According to HSE06, CaLaAlSn (Amm2) (remark: without LO-TO splitting) has a highest zone-center phonon of 251 cm⁻¹. At the r2SCAN level, PtZn2Ag2 (Cm) shows a density of 11.72 g/cm³, a mean distance to the nearest neighbour of 2.608 Å, a lattice constant a of 7.599 Å, a lattice constant b of 4.388 Å, a lattice constant c of 5.252 Å and a β of the conventional cell of 118.8 °. At the r2SCAN level, TiCu2 (Cmcm) (+0.75% uniaxial strain along [001]) shows a volume of 13.1 Å³ per atom. According to vdW-DF2, Sc2RuPd (Fm-3m) has a density of states within about 0.2 eV of the Fermi level of 0.412 states/eV per atom and a mean Fermi velocity of 4.591 10⁵ m/s. According to HSE06, CuAsS (Pbcn) has a theoretical smallest direct gap of 1.167 eV. At the rev-vdW-DF2 level, ZrTaSn2S8 (P2/m) (+2.4% biaxial strain in the (100) plane, other dimensions held) shows a theoretical band gap of 0.00 eV. At the HSE06 level, Li3LaSb2 (P-3m1) (remark: doubtful: it includes the strain energy of another functional's geometry) shows a formation energy of -1.03 eV per atom. At the GW (G0W0@r2SCAN) level, arsenic pentachloride (C2/m) (at 2 GPa) shows a theoretical band gap of 3.04 eV.